crystal & space group & system & functional & wavenumber of the lowest-lying optical phonon at the Brillouin zone centre (negative if imaginary) [1/cm] \\
\hline
tetragonal Li$_5$PS & P4/mmm, #123 & - & rev-vdW-DF2 & 167.8 \\
tetragonal Ti$_2$Rh & I4/mmm, #139 & -0.5% biaxial strain in the (100) plane & PET-MAD-S 1.6 (machine-learned potential) & 186.0 \\